Calculated properties

cubic silver (Fm-3m), Sn_Ag at the 1/2⟨110⟩ edge dislocation, b = 1/2⟨110⟩, ξ ∥ ⟨112⟩, (111) glide plane, defect repeated periodically every 9.9 Å along the line
functional: r2SCAN on PBEsol geometries
remark: this method missed its lab check
defect–dislocation binding energy, positive for attraction: 0.16 eV